DFT results

crystal, case, functional, result
gaseous WO(NMe2)2, name: bis(dimethylamido)oxotungsten, ωB97M-V//ωB97X-D3(BJ), proportion of W 5d character in the vertically ionised molecular orbital 65 %; proportion of W 6s character in the vertically ionised molecular orbital 31 %; rms radius of the orbital vacated by ionization without geometry relaxation 1.5 Å
gaseous WClBr3, name: tribromochlorotungsten, ωB97M-V//ωB97X-D3(BJ), proportion of W 5d character in the vertically ionised molecular orbital 61 %; proportion of Br 4p character in the vertically ionised molecular orbital 28 %; proportion of Cl 3p character in the vertically ionised molecular orbital 8 %; rms radius of the orbital vacated by ionization without geometry relaxation 1.8 Å
gaseous WBr5, name: tungsten pentabromide, ωB97M-V//ωB97X-D3(BJ), proportion of W 5d character in the vertically ionised molecular orbital 62 %; proportion of Br 4p character in the vertically ionised molecular orbital 36 %; rms radius of the orbital vacated by ionization without geometry relaxation 1.9 Å